Simulation summary

[r²SCAN] Zr2As3Se [P4mm]: interband ε2 (0.5 eV) = 7.3, interband ε2 (0.75 eV) = 8.3, interband ε2 (1 eV) = 11, interband ε2 (1.25 eV) = 15, interband ε2 (1.5 eV) = 21, interband ε2 (2 eV) = 20
[HSE] Zn2GdCeAs2O2 [P4mm]: calculated least direct gap = 1.50 eV